Simulation summary

MoF₆ adsorbed on an amorphous SiO₂ surface with 2.1 –OTMS and 2.1 OH per nm², coverage 0.69 per nm², reacted: split into MoCH3F5 (with CH3 from the surface, unbound) and F (on Si), 1 Mo-F bond opened
functional: r2SCAN+rVV10
remark: not checked against measurements; one small patch, and a learned potential made the glass; the surface is metastable, as it has a lower form; other products may be lower
reactive adsorption energy relative to the gas-phase molecule (negative = exothermic): -1.00 eV

CF₃COOH on the Si(100)-(2×1):H surface, one H on every dimer atom, coverage 0.85 per nm², reacted: 1 of its O on 1 Si, 1 of its C on 1 Si, inserted into a surface bond, and in the surface 1 Si-Si bond opened
functional: r2SCAN+rVV10
remark: not checked against measurements; other products may be lower
reactive adsorption energy relative to the gas-phase molecule (negative = exothermic): -1.09 eV

ethyl thiol on an unpassivated rhodium (111) surface, coverage 1.01 per nm², reacted: split into C2H5S (on Rh) and H (on Rh), 1 S-H bond opened
functional: vdW-DF2
remark: the same calculation in r2SCAN+rVV10 missed its lab check; other products may be lower
reactive adsorption energy relative to the gas-phase molecule (negative = exothermic): -1.61 eV

ZnEt2 adsorbed on bare α-Al2O3(0001), coverage 0.73 per nm², reacted: split into ZnC2H5 (on O) and C2H5 (on Al), 1 Zn-C bond opened
functional: ωB97M-V//r2SCAN+rVV10
remark: not checked against measurements; other products may be lower
reactive adsorption energy relative to the gas-phase molecule (negative = exothermic): -2.59 eV

acetone adsorbed on Si0.5Ge0.5(100)-(2×1), with one H on each dimer atom, coverage 0.82 per nm², reacted: C3H7O (with H from the surface, on Si)
functional: HSE06-D3//r2SCAN+rVV10
remark: not checked against measurements; one random arrangement of the alloy; other products may be lower
reactive adsorption energy relative to the gas-phase molecule (negative = exothermic): -1.82 eV

CF2 adsorbed on θ-TaN(0001), with a full layer of NH in the places of the next N, coverage 1.12 per nm², reacted: CHF2 (with H from the surface, on N)
functional: rev-vdW-DF2
remark: not checked against measurements; an idealized termination; other products may be lower
reactive adsorption energy relative to the gas-phase molecule (negative = exothermic): -3.14 eV

InMe3 adsorbed on chlorinated monoclinic HfO2(-111), with 2.3 terminal Cl and 6.9 bridging Cl per nm², coverage 0.76 per nm², reacted: split into InCH3 (unbound) and C2H6 (unbound), 2 In-C bonds opened and 1 C-C bond formed
functional: r2SCAN+rVV10
remark: not checked against measurements; other products may be lower
reactive adsorption energy relative to the gas-phase molecule (negative = exothermic): -0.60 eV

MeSO3H adsorbed on amorphous Si3N4 with 4.3 NH2 and 4.3 NH per nm², coverage 0.86 per nm², reacted: split into CH3SO3 (on Si) and H (on N), 1 O-H bond opened
functional: rev-vdW-DF2//r2SCAN+rVV10
remark: not checked against measurements; one small patch, and a learned potential made the glass; the surface is metastable, as it has a lower form; other products may be lower
reactive adsorption energy relative to the gas-phase molecule (negative = exothermic): -1.86 eV

atomic oxygen on hydrogen-terminated germanium (110) with one hydrogen per top-layer germanium atom, coverage 0.74 per nm², reacted: OH (with H from the surface, on Ge)
functional: ωB97M-V//r2SCAN+rVV10
remark: not checked against measurements; other products may be lower
reactive adsorption energy relative to the gas-phase molecule (negative = exothermic): -5.30 eV

acetylacetone (enol) adsorbed on hydroxylated wurtzite ZnO(10-10), with 3.0 terminal OH, 3.0 bridging OH and 3.0 H2O per nm², coverage 0.75 per nm², reacted: split into C5H7O2 (on Zn) and H (on O), 1 O-H bond opened
functional: RPBE-D3//r2SCAN+rVV10
remark: not checked against measurements; other products may be lower
reactive adsorption energy relative to the gas-phase molecule (negative = exothermic): -0.45 eV

HF on amorphous InGaZnO₄ with 6.9 OH/nm², coverage 0.86 per nm², reacted: split into F (on Ga) and H (on O), 1 F-H bond opened
functional: HSE06-D3//r2SCAN+rVV10
remark: not checked against measurements; one small patch, and a learned potential made the glass; the surface is metastable, as it has a lower form; other products may be lower
reactive adsorption energy relative to the gas-phase molecule (negative = exothermic): -1.52 eV

PhSH adsorbed on bare Co(0001), coverage 1.19 per nm², reacted: split into C6H5S (on Co) and H (on Co), 1 S-H bond opened
functional: r2SCAN+rVV10
remark: this method missed its lab check; other products may be lower
reactive adsorption energy relative to the gas-phase molecule (negative = exothermic): -3.75 eV

O₃(ads) on clean Ta(110), coverage 0.81 per nm², reacted: split into 3 × O (on Ta), 2 O-O bonds opened
functional: r2SCAN+rVV10
remark: this method missed its lab check
reactive adsorption energy relative to the gas-phase molecule (negative = exothermic): -18.03 eV

WCl₆(ads) on clean W(110), coverage 0.88 per nm², reacted: split into WCl4 (on W) and 2 × Cl (on W), 2 W-Cl bonds opened
functional: r2SCAN+rVV10
remark: this method missed its lab check
reactive adsorption energy relative to the gas-phase molecule (negative = exothermic): -8.74 eV

SiH₄ on GaN(0001) terminated by a 3:1 mix of OH and H₂O on the top Ga atoms, coverage 0.95 per nm², reacted: split into SiOH4 (with OH from the surface, unbound) and H (on Ga), 1 Si-H bond opened
functional: r2SCAN+rVV10
remark: not checked against measurements; the slab has an unscreened polarization field; the surface is metastable, as it has a lower form; other products may be lower
reactive adsorption energy relative to the gas-phase molecule (negative = exothermic): -0.76 eV

MeOH adsorbed on bare bixbyite Y2O3(111), coverage 0.52 per nm², reacted: split into CH3O (on Y) and H (on O), 1 O-H bond opened
functional: r2SCAN+rVV10
remark: other products may be lower
reactive adsorption energy relative to the gas-phase molecule (negative = exothermic): -2.45 eV